Calculated properties

compound	space group	theory	ΔE(VB1–VB2) [eV]
Cl6 Cu1 Rb2 Sc1	Fm3̄m, No. 225	r²SCAN+rVV10	0.00
Co1 Cu1 Ge1 S4	Imma, No. 74	r2SCAN	0.00
Ba3 Mg1 Sn2	Ibam, No. 72	r2SCAN	0.04
F14 In3 K5	P4/mnc, No. 128	r2SCAN	0.00
F1 In1 Na1 O4 P1	C2/c, No. 15	r2SCAN	0.01
In1 K1 S4 Si1	Cmcm, No. 63	r²SCAN+rVV10	0.34
Ca1 Na10 Si12	I4̄3m, No. 217	r2SCAN	0.00
Ce1 Na2 O6 Sr3	C2/m, No. 12	r2SCAN	0.01
HgGeWO6	P312	r2SCAN	0.49
Ge1 O5 Y2	Pnma, No. 62	r2SCAN	0.00
Cl2 F1 Pm1	R3m, No. 160	r²SCAN+rVV10	0.40
H3 Ho1 O3	P6₃/m, No. 176	r2SCAN	0.68
NH4AgWS4	I-4	r²SCAN+rVV10	0.00
Pr3OsI3	P21/m	r²SCAN+rVV10	0.00
Tb2O3	C2/m	r2SCAN	0.01
Dy1 Ho1 Na2 Te4	P2/m, No. 10	r²SCAN+rVV10	0.01
Ca2BrClF2	P4mm	r²SCAN+rVV10	0.00
Au1 H4 Na3	Pmn2₁, No. 31	r2SCAN	0.30
Cs3 H6 K1 Rb2	C2/m, No. 12	r²SCAN+rVV10	0.04
I1 Ni1 O6 Rb1	P312, No. 149	r2SCAN	0.22
Bi1 Cu3 Se3	R3̄, No. 148	r2SCAN	0.00
H7 K3 Mg2	I4/mmm, No. 139	r2SCAN	0.16
Cu2 Lu1 O2 Se2 Tm1	P4mm, No. 99	r2SCAN	0.00
C₅H₆N₄OS	C2/c, No. 15	r²SCAN+rVV10	0.00